When PtCr (Pmma, No. 51) (biaxial ε_∥ = -1%, (001) plane) is calculated with SevenNet-l3i5 (machine-learned potential), the energy difference ΔE with respect to the unstrained lattice is 3.679 meV/atom and the mean in-plane normal stress in the tension-positive convention is -4.357 GPa.
When PtN2 (Pa-3, No. 205) (biaxial ε_∥ = +1.6%, (001) plane) is calculated with PET-MAD-S 1.6 (machine-learned potential), the energy difference ΔE with respect to the unstrained lattice is 10.57 meV/atom and the mean in-plane normal stress in the tension-positive convention is 10.95 GPa.
We ran DFT (PBEsol) on rock-salt CdS (Fm-3m, No. 225) (biaxial ε_∥ = +1.2%, (111) plane) and found that its energy difference ΔE with respect to the unstrained lattice is 2.335 meV/atom and its mean in-plane normal stress in the tension-positive convention is 1.565 GPa.
We ran MACE-MPA-0 (machine-learned potential) on ZrSrSb (I4/mmm, No. 139) (biaxial ε_∥ = +3.6%, (001) plane) and found that its energy difference ΔE with respect to the unstrained lattice is 20.56 meV/atom and its mean in-plane normal stress in the tension-positive convention is 2.969 GPa.
We ran MACE-MPA-0 (machine-learned potential) on MAX-phase GaTa2C (+2.25% strain along the [1-100] axis, no transverse cell relaxation) and found that its energy difference ΔE with respect to the unstrained lattice is 7.464 meV/atom and its uniaxial stress σ (positive in tension) is 7.236 GPa.
We ran rVV10 on Sn3TiSSe7 (P3m1, No. 156) (biaxial ε_∥ = +1.5%, (0001) plane) and found that its energy difference ΔE with respect to the unstrained lattice is 3.797 meV/atom and its mean in-plane normal stress in the tension-positive convention is 1.536 GPa.
We ran rVV10 on C6H6BFO2 (P2_1/c, No. 14) (biaxial ε_∥ = +1%, (010) plane) and found that its energy difference ΔE with respect to the unstrained lattice is 0.227 meV/atom and its mean in-plane normal stress in the tension-positive convention is 0.378 GPa.
We ran r2SCAN meta-GGA on ZnHg2Cd3Te6 (P3m1, No. 156) (biaxial ε_∥ = +0.8%, (0001) plane) and found that its energy difference ΔE with respect to the unstrained lattice is 0.883 meV/atom and its mean in-plane normal stress in the tension-positive convention is 0.592 GPa.
We ran EAM (force field) on Mo3Ta (Immm, No. 71) (under uniaxial strain of -2% in the [001] direction) and found that its energy difference ΔE with respect to the unstrained lattice is 5.639 meV/atom and its uniaxial stress σ (positive in tension) is -5.552 GPa.
When Sn4Ag2Au (C2/m, No. 12) (biaxial ε_∥ = -1.5%, (001) plane) is calculated with PET-OMat-S (machine-learned potential), the energy difference ΔE with respect to the unstrained lattice is 1.720 meV/atom and the mean in-plane normal stress in the tension-positive convention is -0.780 GPa.
When MgZrPt4Ga2 (Amm2) (+1% biaxial strain in the (001) plane) is calculated with PET-OMAD-S (machine-learned potential), the energy difference ΔE with respect to the unstrained lattice is 1.759 meV/atom and the mean in-plane normal stress in the tension-positive convention is 1.595 GPa.
We ran Stillinger-Weber (force field) on HgCdSTe (P3m1, No. 156) (biaxial ε_∥ = +0.5%, (11-20) plane) and found that its energy difference ΔE with respect to the unstrained lattice is 0.394 meV/atom and its mean in-plane normal stress in the tension-positive convention is 0.411 GPa.
We ran r2SCAN meta-GGA on YBO2Se (Cmc2_1, No. 36) (under uniaxial strain of +2.4% in the [010] direction) and found that its energy difference ΔE with respect to the unstrained lattice is 1.939 meV/atom and its uniaxial stress σ (positive in tension) is 1.495 GPa.
When AgLa5S8 (I-4, No. 82) (biaxial ε_∥ = +0.8%, (100) plane) is calculated with DFT (PBEsol), the energy difference ΔE with respect to the unstrained lattice is 0.759 meV/atom and the mean in-plane normal stress in the tension-positive convention is 0.904 GPa.
When Hg2Mg3STe4 (R3m, No. 160) (under uniaxial strain of +2% in the [1-100] direction) is calculated with r2SCAN meta-GGA, the energy difference ΔE with respect to the unstrained lattice is 1.640 meV/atom and the uniaxial stress σ (positive in tension) is 0.827 GPa.
We ran DFT (PBEsol) on Mo (under uniaxial strain of +2.4% in the [001] direction) (remark: doubtful) and found that its energy difference ΔE with respect to the unstrained lattice is 11.35 meV/atom.